Calculated properties

- BaSrCu3O5 (Amm2): HISS+SOC density of states within about 0.4 eV of the Fermi level 0.207 states/eV per atom, energy of mixing from Sr2Cu3O5 and Ba2Cu3O5 in the Cmmm structure 14.52 meV/atom
- Ga2BiSbO8 (Cmmm): r²SCAN+D4 energy of formation -1.63 eV/atom
- Mg2Pd3Zn (P4/mmm): DFT-PBEsol bulk modulus 120 GPa
- KNaCdSnS4 (I-4): DFT-PBEsol static permittivity 9.7